W on Mo's site beside O on S's site in free-standing monolayer 2H-MoS2
functional: HSE
remark: not checked against measurements
binding energy of the complex for neutral pair from neutral constituents (energy cost of separating the pair): 0.07 eV

Mn_Mo-V_Te defect pair in a free-standing 2H-MoTe2 monolayer
functional: rev-vdW-DF2
remark: not checked against measurements
binding energy of the complex for neutral pair from neutral constituents (energy cost of separating the pair): 0.35 eV

vacancy of Te beside a vacancy of Te across the layer in free-standing monolayer 2H-WTe2
functional: HSE
remark: not checked against measurements
binding energy of the complex for neutral pair from neutral constituents (energy cost of separating the pair): 1.04 eV

H-adatom-decorated Ta_W in isolated 1L 2H-WS2
functional: r2SCAN+rVV10
remark: the same atoms are lower as another defect; not checked against measurements
binding energy of the complex for neutral pair from neutral constituents (energy cost of separating the pair): 1.57 eV

hexagonal Al3Y [No. 194], Y_Al-V_Al pair
functional: RPBE
remark: not checked against measurements
binding energy of the complex for Al vacancy and Y on Al's site (energy cost of separating the pair): 0.97 eV

Ru_W-V_Se defect pair in a free-standing 2H-WSe2 monolayer
functional: rev-vdW-DF2
remark: not checked against measurements
binding energy of the complex for neutral pair from neutral constituents (energy cost of separating the pair): 1.20 eV

YSi [Cmcm], Si on Y's site paired with one Y vacancy
functional: RPBE
remark: not checked against measurements
binding energy of the complex for Y vacancy and Si on Y's site (energy cost of separating the pair): 0.25 eV

a vacancy of Se beside a vacancy of Se in the same plane in free-standing monolayer SnSe (puckered)
functional: rev-vdW-DF2
remark: not checked against measurements
binding energy of the complex for neutral pair from neutral constituents (energy cost of separating the pair): 0.10 eV

OsSi [Pm-3m], Os on Si's site paired with one Si vacancy
functional: RPBE
remark: not checked against measurements; uses lower magnetic states in which it wasn't relaxed
binding energy of the complex for Si vacancy and Os on Si's site (energy cost of separating the pair): 0.32 eV

orthorhombic Rh2Si [No. 62], Si_Rh-V_Rh pair
functional: GGA-PBEsol
remark: not checked against measurements
binding energy of the complex for Rh vacancy and Si on Rh's site (energy cost of separating the pair): 0.22 eV

cubic NiAl [No. 221], V_Ni-V_Al divacancy
functional: r²SCAN
remark: not checked against measurements; its lowest form is 2 × Ni vacancy plus Ni on Al's site
binding energy of the complex for 2 × Ni vacancy and Ni on Al's site (energy cost of separating the pair): 0.17 eV

tetragonal Al3V [No. 139], substitutional Al on the V sublattice paired with a single V vacancy, D022 structure
functional: r²SCAN
remark: not checked against measurements; uses lower magnetic states in which it wasn't relaxed
binding energy of the complex for V vacancy and Al on V's site (energy cost of separating the pair): 0.09 eV